1. trigonal PbTlCsBr6 in P312: r2SCAN+rVV10 shifted to the HSE06 gap n⊥c (λ = 589 nm) 2.05, refractive index at 589 nm for light polarized along c 2.00
2. Ba3LaTa3O12 in R3m: r2SCAN shifted to the HSE06 gap n⊥c (λ = 589 nm) 2.18, refractive index at 589 nm for light polarized along c 2.12; vs experiment: Ba3LaTa3O12 (phase not stated): refractive index = 2.161 (at 589 nm, middle principal value)
3. Na2PuO2Cl4 in C2/m: r2SCAN shifted to the HSE06 gap index of refraction at 589 nm for light polarized 26° from the c-axis 1.77, refractive index along the b axis at 589 nm 1.82, principal refractive index at 589 nm (22° from a) 1.83
4. monoclinic NiH6I2 in C2/m: r2SCAN+rVV10 shifted to the HSE06 gap refractive index n along [100] at λ = 589 nm 1.65, refractive index along the b axis at 589 nm 1.93, refractive index at 589 nm for light polarized along c 2.19
5. monoclinic C4H4Br2CuN8O6 in P2_1/c: r2SCAN+rVV10 shifted to the HSE06 gap index of refraction at 589 nm for light polarized 5° from the c-axis 1.77, refractive index along the b axis at 589 nm 1.78, 589 nm index of refraction with vibration direction approximately normal to (100) 1.95
6. rhombohedral Sn2EuI6 in R-3m: r2SCAN+rVV10 shifted to the HSE06 gap n⊥c (λ = 589 nm) 2.38, refractive index at 589 nm for light polarized along c 2.29
7. monoclinic ThTl4Se4 in C2/m: r2SCAN+rVV10 shifted to the HSE06 gap refractive index along the b axis at 589 nm 3.45, index of refraction at 589 nm for light polarized 50° from the c-axis 3.48, principal refractive index at 589 nm (19° from a) 3.75
8. Ca2PdO3 in Immm: r2SCAN shifted to the HSE06 gap refractive index n along [100] at λ = 589 nm 2.13, refractive index along the b axis at 589 nm 2.33, refractive index at 589 nm for light polarized along c 2.32
9. monoclinic UO2Cl2·H2O in P2_1/m: r2SCAN+rVV10 shifted to the HSE06 gap index of refraction at 589 nm for light polarized 28° from the c-axis 1.76, principal refractive index at 589 nm (19° from a) 1.79, refractive index along the b axis at 589 nm 1.85; vs experiment: UO2Cl2(H2O) (phase not stated): refractive index = 1.676 (at 589 nm, middle principal value)
10. C14H8O3 in C2/c: r2SCAN+rVV10 shifted to the HSE06 gap index of refraction at 589 nm for light polarized 31° from the c-axis 1.56, principal refractive index at 589 nm (57° from a) 2.25, refractive index along the b axis at 589 nm 2.46
11. tetragonal LiTaO3 (lithium tantalate) in P4/mbm: r2SCAN shifted to the HSE06 gap n⊥c (λ = 589 nm) 2.16, refractive index at 589 nm for light polarized along c 2.15; vs experiment: LiTaO3 (R3c): refractive index = 2.18 (single crystal, in the basal plane, ordinary index); LiTaO3 (point group 3m, R3c): refractive index = 2.18 (along c, 303 K)
12. triclinic Mn4MgSi8O22 in P1: r2SCAN+U shifted to the HSE06 gap refractive index at 589 nm in a direction 30° from the b axis 1.64, principal refractive index at 589 nm (57° from a) 1.83, index of refraction at 589 nm for light polarized 16° from the c-axis 2.33